ωB97M-V//r2SCAN+rVV10 run on clean GaAs(001)-β2(2×4), reaction PH2C(CH3)3(g) → PHC(CH3)3* + H* (dissociative adsorption) at the two atoms of one dimer (bare As and bare As), first-layer dimer, supercell area 2.55 nm² (remark: not checked against measurements) finished: reaction energy (from the separated reactants to the product) = -0.28 eV
HSE06-D3(BJ)//r2SCAN+rVV10 run on non-crystalline SiO2 bearing 4.1 surface OH groups per nm², reaction O-H* + O-Ti(C5Me5)(OMe)2* → (O)2Ti(C5Me5)(OMe)* + MeOH (later ligand exchange; following O-H* + Ti(C5Me5)(OMe)3 → O-Ti(C5Me5)(OMe)2* + MeOH; the grafted Ti is bonded to one O of the surface), 1.45 nm² surface cell (remark: not checked against measurements; may be largely strain; one patch of a glass that a learned potential made) finished: reaction energy (to the separated products) = 0.98 eV, reaction energy (to the adsorbed products, before desorption) = 1.03 eV, desorption energy of the gaseous product = -0.05 eV